First-principles data

formula & symmetry & case & theory & remark & result \\
\hline
SiH(NMe2)3 adsorbed on bare TiN(100) & - & non-dissociative adsorption, θ = 0.86 nm⁻² & rev-vdW-DF2 & the same calculation in r2SCAN+rVV10 missed its lab check & adsorption energy (negative if bound) -1.07 eV \\
aqueous reaction Si(OH)$_3$-NH$_2$ + OH⁻ (Si–N scission, SiN_x cluster model) & - & 1 further explicit water, etchant at 1 mol/L, associative path & ωB97M-V/C-PCM//B3LYP-D4 & this method missed its lab check; with so few waters the separated reactants lie too high, so the etchant seems too reactive & Gibbs energy of the reactant complex relative to the separated reactants (25 °C) -26.9 kJ/mol; Gibbs energy of the first transition state relative to the separated reactants (Si-O forms and H transfer, 25 °C) 12.3 kJ/mol; Gibbs energy of the first intermediate relative to the separated reactants (adduct, 25 °C) -12.3 kJ/mol; Gibbs energy of the second transition state relative to the separated reactants (H transfer, 25 °C) 0.8 kJ/mol; Gibbs energy of the second intermediate relative to the separated reactants (adduct, 25 °C) -9.2 kJ/mol; Gibbs energy of the third intermediate relative to the separated reactants (adduct, 25 °C) -11.8 kJ/mol \\
2H⁺/2e⁻ reduction of [Au(OH)$_4$]⁻ to [Au(OH)$_2$]⁻ and 2 H$_2$O in water & - & - & ωB97M-V/SMD//B3LYP-D4 with no outer waters & this method missed its lab check; the method's mean absolute error on like measurements is 0.49 V & standard reduction potential vs SHE 1.21 V \\
InGaZnO$_4$ (amorphous, quench rate = 270 K/ps) & - & Zn atom (bonded to 4 O; 2.70 Å from the defect) at an O vacancy holding two H (charge +2; as one H on metal and a hydroxyl; the missing O was bonded to 2 In and 1 Ga; nearest metals Ga at 1.8 Å, In at 2.4 Å, Zn at 2.9 Å, In at 3.0 Å and In at 3.7 Å) & r2SCAN meta-GGA & such values missed their lab check; a learned potential made the glass & quadrupole coupling C_Q of ⁶⁷Zn 24.6 MHz; field-gradient asymmetry η 0.73 \\
CaNi2Ge2 & I4/mmm & averaged over orientations, single crystal with fully diffuse surfaces & RPBE + a Boltzmann size-effect model & not checked against measurements; its bulk resistivity comes from a calculation that missed its lab check & thin-film resistivity at 295 K (5 nm thick) 30.6 μΩ cm; thin-film resistivity at 295 K (10 nm thick) 25.5 μΩ cm; thin-film resistivity at 295 K (20 nm thick) 22.9 μΩ cm; thin-film resistivity at 295 K (50 nm thick) 21.5 μΩ cm \\
Si0.5Ge0.5(100)-(2×1), with one F on each dimer atom & - & etch step F2(g) → F (on a further Ge) + F (on a further Si), with the surface's Ge-Si parted (the first reaction of F2 near the Si-Ge back bond of (*Ge)SiF3; once the site has reacted with 2 F2), at a site where one Ge atom starts bonded to Si at 2.36, Ge at 2.43, Ge at 2.44, Ge at 2.45 Å, 1.22 nm² cell & HSE06-D3(BJ)//r²SCAN+rVV10 with a ωB97M-V cluster correction & not checked against measurements; one random arrangement of the alloy & adsorption energy before reaction (negative if bound) -0.08 eV; reaction energy (from the separated reactants to the product) -7.70 eV \\
reaction Ru(cymene)(chd)* + O* → Ru(chd)* + cyclo[C(CH(CH3)2)CHCHC(CH3)(O)CHCH]* on Ru(10-15) & - & chd: 1,3-cyclohexadiene, cymene: p-cymene & rev-vdW-DF2 & this method missed its lab check; the barrier may be far too high, as the path may not begin at the reactant's lowest pose & activation barrier from the separately adsorbed reactants 2.90 eV \\
W_Si defect 0.4 Å beneath the Sc-terminated (010) surface of ScSi & - & axes c < a < b & r²SCAN+rVV10 on rescaled rev-vdW-DF2 geometries & the same calculation in rev-vdW-DF2 missed its lab check on pure metals & substitution energy (W taken from solid W, Si returned to solid Si) 3.88 eV \\